CsF$_6$FeMn in Imma, no. 74
functional: r²SCAN+U
density: 3.98 g/cm^3
energy relative to competing phases: -16 meV/atom

pseudobrookite-type cobalt dititanate
functional: DFT-PBEsol
density: 4.36 g/cm^3
energy relative to competing phases: 82 meV/atom

GeIn$_2$Sr$_3$ in Cmcm, no. 63
functional: r²SCAN+rVV10
density: 4.72 g/cm^3
energy relative to competing phases: 26 meV/atom
atomization energy per atom: 3.15 eV atom⁻¹
total DOS at the Fermi energy: 0.40 per eV per atom

CrH$_2$MgO$_{10}$P$_2$V in P$\bar{1}$, no. 2
functional: r²SCAN+U
density: 3.33 g/cm^3
energy relative to competing phases: -14 meV/atom

Al$_3$Ti$_2$Zn$_3$ in Pmmm, no. 47
functional: DFT-r2SCAN
density: 5.19 g/cm^3
energy relative to competing phases: -6 meV/atom
atomization energy per atom: 3.47 eV atom⁻¹
total DOS at the Fermi energy: 0.35 per eV per atom

C$_3$N$_4$Ti$_8$ in R$\bar{3}$m, no. 166
functional: DFT-r2SCAN
density: 5.08 g/cm^3
energy relative to competing phases: 26 meV/atom
atomization energy per atom: 6.79 eV atom⁻¹
total DOS at the Fermi energy: 0.26 per eV per atom

AsIn$_3$Se$_3$ in R3m, no. 160
functional: r²SCAN+rVV10
density: 5.65 g/cm^3
energy relative to competing phases: 339 meV/atom
atomization energy per atom: 2.97 eV atom⁻¹
total DOS at the Fermi energy: 0.02 per eV per atom

AgF$_3$Mg in R$\bar{3}$c, no. 167
functional: r²SCAN+rVV10
density: 5.35 g/cm^3
energy relative to competing phases: -10 meV/atom
atomization energy per atom: 4.33 eV atom⁻¹

COTi$_4$ in I4$_1$md, no. 109
functional: DFT-r2SCAN
density: 4.82 g/cm^3
energy relative to competing phases: 5 meV/atom
atomization energy per atom: 6.25 eV atom⁻¹
total DOS at the Fermi energy: 0.35 per eV per atom

Mo3Te3Se in R-3
functional: r²SCAN+rVV10
density: 7.17 g/cm^3
atomization energy per atom: 4.39 eV atom⁻¹
total DOS at the Fermi energy: 0.512 per eV per atom

BeSc$_2$Si$_3$ in P6/mmm, no. 191
functional: DFT-r2SCAN
density: 3.23 g/cm^3
energy relative to competing phases: 42 meV/atom
atomization energy per atom: 4.89 eV atom⁻¹
total DOS at the Fermi energy: 0.18 per eV per atom

Fe$_7$Pt in Im$\bar{3}$m, no. 229
functional: DFT-r2SCAN
density: 9.84 g/cm^3
energy relative to competing phases: 9 meV/atom
atomization energy per atom: 4.91 eV atom⁻¹
total DOS at the Fermi energy: 0.33 per eV per atom

Ga$_3$N$_3$OZn in Pmn2$_1$, no. 31
functional: DFT-r2SCAN
density: 6.01 g/cm^3
energy relative to competing phases: 5 meV/atom
atomization energy per atom: 4.30 eV atom⁻¹

BaLaNaO$_6$W in Pnnn, no. 48
functional: DFT-r2SCAN
density: 6.37 g/cm^3
energy relative to competing phases: 82 meV/atom
atomization energy per atom: 6.06 eV atom⁻¹

TaNbO5 in Pnma
functional: DFT-r2SCAN
density: 4.70 g/cm^3
energy relative to competing phases: 89 meV/atom
atomization energy per atom: 6.99 eV atom⁻¹

CeNiTl in P$\bar{6}$2m, no. 189
functional: DFT-r2SCAN
density: 10.26 g/cm^3
energy relative to competing phases: 68 meV/atom
atomization energy per atom: 3.90 eV atom⁻¹
total DOS at the Fermi energy: 1.35 per eV per atom